First-principles data

Calculations on the reaction O-H* + O-BF2* → (O)2BF* + HF (later ligand exchange; following O-H* + BF3 → O-BF2* + HF; the grafted B is bonded to one O and one OH of the surface) on OH-functionalized amorphous SiO2 (4.1 groups/nm²) (computational cell spanning 1.45 nm^2) with r2SCAN+rVV10 (remark: one patch of a glass that a learned potential made; charges from the smooth valence density) yield a net Bader charge of the reacting O at the TS of -1.62 e, a net Bader charge of the reacting H at the TS of 0.69 e, a net Bader charge of the reacting B at the TS of 2.46 e and a net Bader charge of the reacting F at the TS of -0.80 e.